Within MACE-MPA-0+D3(BJ) (machine-learned potential), rhombohedral tetraaluminium tricarbide (+5.4% shear strain between [0001] and [11-20]) is found to have a strain energy of 9.578 meV/atom and a shearing stress of 4.971 GPa.
strontium hexafluorozirconate (Fm-3m) was studied in PET-MAD-S 1.6 (machine-learned potential), where its V/N equals 22 Å3/atom.
Within r2SCAN, NbAuAl (I4mm) is found to have an e-ph resistivity at 300 K (I ∥ ab) of 31.42 μΩ·cm, a 300 K lattice-scattering resistivity along c of 78.69 μΩ·cm, an e-ph coupling constant of 0.722 and a mean free path l_e of conduction electrons at 300 K of 4.610 nm.
Within PBEsol+U, CsNa4CuO2Se (P4/mmm) is found to have an electron effective mass m* of 0.53 m_0.
Within LDA, aluminium monotelluride (R-3m) is found to have a V/N of 30 Å3/atom.
Within r²SCAN+D3(BJ), intermetallic Ti4Ga3 (P6/mmm) is found to have a DOS near E_F (about ±0.2 eV) of 0.378 states/eV per atom.
Within OFR2, YMn2Ga2C (yttrium manganese gallium carbide) (P4/mmm) is found to have a magnetization M of 0.8 μB per atom.
Within r2SCAN, Al2Ga3As2Sb3 (R3m) (remark: without LO-TO splitting) is found to have a highest-frequency Γ mode without LO–TO splitting of 356 cm⁻¹.
Within PBE0-1/3, SrMg2NSb (P4/mmm) (remark: doubtful: it includes the strain energy of another functional's geometry) is found to have a mixing enthalpy with respect to Pm-3m Sr3NSb and Pm-3m Mg3NSb of 130.5 meV/atom.
Within PBEsol, Al3AsSb2 (I-4m2) is found to have a V/N of 27 Å3/atom.
MgHg2Zn3S6 (magnesium mercury zinc sulfide) (P3m1) (at 1.5 GPa) was studied in evGW0@r²SCAN, where its computed direct gap E_g,dir equals 2.011 eV.
intermetallic Pt7Sn (Fm-3m) was studied in PBEsol, where its softest optical mode frequency at q = 0 (negative if unstable) equals 65.13 cm⁻¹, its e-ph coupling constant equals 0.339 and its mean free path l_e of conduction electrons at 300 K equals 3.982 nm.